Crystal; Space group; Case; Theory; Remark; Result; experimental value
lithium tantalate; No. 146; R3 ordered phase, 71% dissimilar pairs; PBE; -; "mass density 6.300 g/cm3; mean nearest-neighbour (NN) spacing 1.953 Å"; LiTaO3 (trigonal, R3c): density = 7.451 g/cm³ (293 K)
NiCoSi4; No. 166; uniaxial strain ∥ [0001]: +0.75%; PBEsol; -; mean transverse normal strain -0.170 %; -
CuPt-ordered AlGaAs2; No. 160; uniaxial strain ∥ [0001]: -0.75%; LDA; -; "lattice constant a 3.991 Å; unit-cell parameter c 19.37 Å; mass density 4.597 g/cm3; mean nearest-neighbour (NN) spacing 2.432 Å; shortest Ga–X distance (X in the first shell) 2.433 Å; first-shell Ga bond distance (max.) 2.442 Å"; -
double perovskite strontium copper tellurate; -; -; PBEsol; doubtful: the gap is so narrow that the bands may be inverted; harmonic mean of the directional hole effective masses 1.217 mₑ; -